crystal; space group; system; theory; remark; result
triclinic Y₆C₃Br₄Cl₂; P-1, #2; -; HSE06+D3; -; volume 23.4 Å³/atom
Heusler TiPd₂Sn (110); Fm-3m, #225; d_slab = 6.8 Å; r2SCAN+D3(BJ); -; surface energy 1.74 J/m2
orthorhombic Ti-Al compound Ti₄Al₃; Cmmm, #65; V_Al⁰, 28-atom host supercell, Al-rich regime; HSE06 hybrid DFT; doubtful: it includes the strain energy of another functional's geometry; formation energy 2.69 eV
Ru4Ag2CuNi5; Cm; -; DFT (PBEsol); -; formation energy 0.40 eV/atom
tetragonal La-Sn-Bi compound LaSnBi₂; P4/mmm, #123; Bi_Sn⁰, 32-atom supercell, elemental reference states; PET-OMAD-S (machine-learned potential); -; formation energy 0.14 eV
MgTiZn6; P4/mmm; neutral Zn-on-Mg antisite, 32-atom cell; r2SCAN meta-GGA; -; density of states within about 0.4 eV of the Fermi level 0.512 states/eV per atom
tetragonal Cs₃PtH₅ (cesium platinum hydride); P4/mbm, #127; -; HSE06 hybrid DFT; -; "computed widest gap near the Fermi level 3.111 eV; computed gap between filled and empty levels 3.111 eV"
triclinic TaWMo₄P₆ (tantalum tungsten molybdenum phosphide); P1, #1; V_P⁰ (site 1 of 2), 36-atom supercell, elemental reference states; HSE06 hybrid DFT; doubtful: it includes the strain energy of another functional's geometry; formation energy 3.67 eV